Computed values

rearranged form of amorphous SiO2 with F, one impact of a neutral 5 eV F atom, incident along the normal, aimed at a point 0.1 Å from the highest Si atom, on a line that passes 0.89 Å from F 0.8 Å above the top and 0.10 Å from Si 0.4 Å below the top, slab at 0 K, depths below the host's highest atom, negative above it by r2SCAN molecular dynamics (remark: one trajectory, not a mean; a learned potential made the glass) -> projectile nearest-neighbour distance after 1.3 fs 2.85 Å, projectile nearest-neighbour distance after 10.1 fs 2.26 Å, projectile nearest-neighbour distance after 19 fs 1.71 Å, projectile nearest-neighbour distance after 24.8 fs 1.53 Å, projectile nearest-neighbour distance after 32.3 fs 1.77 Å, projectile nearest-neighbour distance after 47 fs 1.84 Å
fluorinated monoclinic HfO2(-111), with 18.3 F per nm², one impact of a neutral 15 eV Ar atom, incident along the normal, aimed at a point 0.1 Å from the highest atom, which is F, on a line that passes 0.08 Å from F 1.8 Å above the top and 0.69 Å from Hf at the top, slab at 0 K, depths below the host's highest atom, negative above it by r2SCAN molecular dynamics (remark: one trajectory, not a mean) -> projectile nearest-neighbour distance after 108.1 fs 3.67 Å
(100)-oriented Si slab with a 2×1 reconstruction and every dimer atom singly terminated by Cl, one impact of a neutral 25 eV Ar atom, incident along the normal, on a line that passes 1.91 Å from Si 1.2 Å below the top and 0.14 Å from Si 2.5 Å below the top, slab at 0 K, depths below the host's highest atom, negative above it by r2SCAN molecular dynamics (remark: one trajectory, not a mean) -> projectile nearest-neighbour distance after 1.2 fs 3.69 Å, projectile nearest-neighbour distance after 7.1 fs 3.26 Å, projectile nearest-neighbour distance after 13 fs 2.91 Å, projectile nearest-neighbour distance after 19 fs 2.69 Å, projectile nearest-neighbour distance after 25.1 fs 2.64 Å, projectile nearest-neighbour distance after 31.2 fs 2.76 Å
bare Pt(111), one impact of a neutral 6.8 eV Xe atom, incident at 45° from the normal, on a line that passes 1.59 Å from Pt at the top and 1.69 Å from Pt at the top, slab at 0 K, depths below the host's highest atom, negative above it by r2SCAN molecular dynamics (remark: one trajectory, not a mean) -> projectile nearest-neighbour distance after 113.7 fs 2.24 Å, projectile nearest-neighbour distance after 136.4 fs 2.46 Å, projectile nearest-neighbour distance after 193.3 fs 2.86 Å, projectile nearest-neighbour distance after 246.8 fs 3.45 Å, projectile nearest-neighbour distance after 299.8 fs 4.12 Å, projectile nearest-neighbour distance after 353.2 fs 4.77 Å
clean (100) surface of tungsten, one impact of a neutral 8 eV He atom, incidence: normal, impact parameters: 0.42 Å (first-layer W) and 1.76 Å (W, 1.5 Å deep), slab temperature: 0 K, depth origin: topmost host atom, positive downward by r2SCAN molecular dynamics (remark: one trajectory, not a mean) -> projectile nearest-neighbour distance after 20.2 fs 2.15 Å, projectile nearest-neighbour distance after 23.7 fs 2.72 Å, projectile nearest-neighbour distance after 27.1 fs 3.06 Å, projectile nearest-neighbour distance after 30.6 fs 3.50 Å, projectile nearest-neighbour distance after 34 fs 3.99 Å